{"compound": "Ag4CuAuV2Te8", "space_group": "I-4m2", "method": "DFT (LDA)", "remark": "doubtful", "average electron effective mass [m₀]": 1.44}
{"compound": "GdBiO₄", "space_group": "P2₁/c, No. 14", "method": "DFT-PBEsol", "average electron effective mass [m₀]": 0.39}
{"compound": "Fr₄Na₃LiTe₄", "space_group": "I-42m, No. 121", "method": "DFT-r2SCAN", "average electron effective mass [m₀]": 0.22}
{"compound": "RbO₄Br", "space_group": "Pnma, No. 62", "method": "PBEsol+D3(BJ)", "average electron effective mass [m₀]": 0.77}
{"compound": "BiSbS₃", "space_group": "C2/m, No. 12", "method": "DFT-r2SCAN", "average electron effective mass [m₀]": 0.24}
{"compound": "Zn₅In₂Te₄Se₄", "space_group": "C2, No. 5", "method": "DFT-r2SCAN", "average electron effective mass [m₀]": 0.13}
{"compound": "Cd₆Se₄TeS", "space_group": "C222, No. 21", "method": "GLLB-SC", "average electron effective mass [m₀]": 0.10}
{"compound": "KNa₂H₃Cl₆", "space_group": "C2/m, No. 12", "method": "DFT-r2SCAN", "average electron effective mass [m₀]": 0.47}
{"compound": "Ca₃V₂O₈", "space_group": "C2/m, No. 12", "method": "DFT-r2SCAN", "average electron effective mass [m₀]": 2.11}
{"compound": "K₄Ag₃AuZr₂S₈", "space_group": "C2, No. 5", "method": "DFT-PBEsol", "average electron effective mass [m₀]": 0.36}
{"compound": "Rb₂AuCuTe₂", "space_group": "C2/m, No. 12", "method": "DFT (LDA)", "average electron effective mass [m₀]": 0.37}
{"compound": "SnGeSTe", "space_group": "Pm, No. 6", "method": "HISS", "average electron effective mass [m₀]": 0.30}